gaseous [LuEt3]2 | PBE0-D3(BJ) | closest Lu-C separation between the central atom and its ligands 2.293 angstrom | upper end of the range of central Lu to ligand C distances 2.482 angstrom | intrinsic atomic orbital (IAO) charge of the central Lu atom 1.13 e | net Bader charge on the Lu center 1.95 e | distance between the two central atoms 3.234 angstrom